hexagonal close-packed platinum, substitutional palladium impurity, 1 out of 36 by DFT (PBE) (remark: doubtful) => mean density of states in a window of roughly ±0.4 eV centred on EF 1.615 states/eV per atom
orthorhombic AlMg [Pmma, No. 51] by AM05 => mean density of states in a window of roughly ±0.4 eV centred on EF 0.399 states/eV per atom, highest Γ-point phonon frequency of the simulation cell 309.3 cm⁻¹, mixing enthalpy (reference states: Mg and Al, both in space group P63/mmc) 16.93 meV atom⁻¹
BaCuSbF [P4/nmm], (100) surface, 4.5 Å film by PBEsol+D3(BJ) => mean density of states in a window of roughly ±0.2 eV centred on EF 0.329 states/eV per atom
WAl12 [Im-3], (001) surface, 7.5 Å film by DFT (PBEsol) => average nearest-neighbor distance ⟨dNN⟩ 2.674 Å, extent of the slab's atomic coordinates along the surface normal 6.306 Å, shortest interatomic distance d_min 2.644 Å
rhombohedral Cu4SrAs2 [R-3m, No. 166] by DFT (r2SCAN) => mean density of states in a window of roughly ±0.4 eV centred on EF 0.202 states/eV per atom
orthorhombic tridymite (SiO2) [C2221], (110) surface, 13.0 Å film by DFT (PBE) (remark: doubtful: it includes the strain energy of another functional's geometry) => E_surf 1.80 J/m² [experimental value: SiO2 (amorphous): mean surface energy 0.259 J/m² (296 K, heat of solution)]
rock-salt AgCl [Fm-3m] by DFT (r2SCAN) => formation energy per atom -0.64 eV/atom [experimental value: formation enthalpy -127.07 kJ/mol (chlorargyrite, 298.15 K)]
tetragonal NiPtSi2 [P4mm, No. 99], neutral antisite nickel on the platinum sublattice, 32-atom supercell, referenced to the pure elements by DFT-LDA => E_form 0.21 eV